First-principles data

- Al3Tc3Zr2Sc4(01-12) [P-3m1, #164]: r2SCAN specific surface energy 1.89 J m-2